Compound; Space group; Case; Functional; Remark; Result; experiment
Ir₂TiMg; Fm3̄m, No. 225; -; r2SCAN; without LO-TO splitting; highest zone-center phonon 352 cm⁻¹; -
RuWTa₂; F4̄3m, No. 216; -; TM; -; computed band gap 0.00 eV; -
NbTiCN; R3̄m, No. 166; -; PET-OMAD-S (machine-learned potential); -; formation energy -1.22 eV per atom; -
IrSr₂H₅; I4mm, No. 107; +3.6% strain applied along the [001] axis; evGW@r2SCAN; -; computed band gap 1.98 eV; -
Ag2ZnGeSe2S2; C2; -; PET-OMAD-S (machine-learned potential); -; formation energy -0.32 eV per atom; -
SnSiP₂; I4̄2d, No. 122; -; RPA@r2SCAN; -; formation energy 0.06 eV per atom; -
Na2ThSb2; P-3m1; -; LDA; -; lowest optical phonon at the zone centre (negative if imaginary) 95.39 cm⁻¹; -
potassium hexafluorotantalate; R3̄m, No. 166; -; PET-MAD-S 1.6+D3(BJ) (machine-learned potential); -; volume 15.0 Å³ per atom; -
silver aluminium selenide; P4̄m2, No. 115; biaxial ε∥ = +1.5%, (001) plane; mTASK; -; computed smallest direct gap 2.552 eV; unstrained AgAlSe2 (chalcopyrite, I-42d): band gap = 2.55 eV
InAgMg₂Se₄; I4̄2m, No. 121; -; EV93; -; computed band gap 1.82 eV; -
Fr2CsH3; I4/mmm; -; PET-MAD-S 1.6 (machine-learned potential); -; formation energy -0.15 eV per atom; -
GaCo₂Sc₃; P4/mmm, No. 123; -1.2% strain applied along the [001] axis; WC; -; "density of states within about 0.2 eV of the Fermi level 0.499 states/eV per atom; spin polarisation near the Fermi level 30.50 %; largest spin moment on one atom 0.664 μB"; -
Zn₂CdBe₂S₅; R3m, No. 160; in the unit cell of Be₂CdZn₂Se₅; HSE06; -; computed band gap 2.79 eV; -
CuPdPtHf; I4̄m2, No. 119; biaxial ε∥ = +0.8%, (001) plane; AM05; -; computed band gap 0.00 eV; -
GaIn₂P₃; P3m1, No. 156; biaxial ε∥ = -0.75%, (0001) plane; r2SCAN; -; "energy relative to the unstrained cell 1.373 meV/atom; mean in-plane stress, positive in tension -1.189 GPa"; -
Cu5Si; P-62m; -; PET-MAD-S 1.6 (machine-learned potential); without LO-TO splitting; highest zone-center phonon 293 cm⁻¹; -
Ca₄N₂HBr; R3̄m, No. 166; -; PBEsol; -; "elastic constant C33 88.57 GPa; elastic constant C44 32.55 GPa; Poisson's ratio (Hill average) 0.219; longitudinal speed of sound in a polycrystal 5.917 km/s; transverse speed of sound in a polycrystal 3.550 km/s; elastic Debye temperature 449.0 K"; -
Si₂S₃O; C2, No. 5; biaxial ε∥ = +2%, (010) plane; r2SCAN; -; volume 21.3 Å³ per atom; -
Y2LuGaN; P4/mmm; -; OFR2; -; formation energy -1.11 eV per atom; -
In₃Ag₂; P3̄m1, No. 164; -; HSE06; -; density of states within about 0.2 eV of the Fermi level 0.341 states/eV per atom; -
NbTaMg₄N₆; C2, No. 5; -; r2SCAN+D3(BJ)-ATM+SOC; -; formation energy -1.32 eV per atom; -
HfRhPtSi; I-4m2; on the lattice of HfRhPtAl; PBEsol; -; "mean distance to the nearest neighbour 2.761 Å; mean distance from the Si site to its 12 nearest neighbours 2.806 Å"; -
ScSb₂Se₂S₂Br; C2/m, No. 12; -2% strain applied along the [010] axis; HSE06+D3(BJ); without LO-TO splitting; highest zone-center phonon 318 cm⁻¹; -
InAlN2; P3m1; +0.5% uniaxial strain along [0001]; PBEsol; -; "lowest optical phonon at the zone centre (negative if imaginary) 142.4 cm⁻¹; mean lattice thermal conductivity at 300 K 86.55 W/(m K); lattice thermal conductivity across the c axis at 300 K 94.22 W/(m K); lattice thermal conductivity along the c axis at 300 K 71.19 W/(m K); mean lattice thermal conductivity at 300 K with a single isotope of each element 87.41 W/(m K)"; -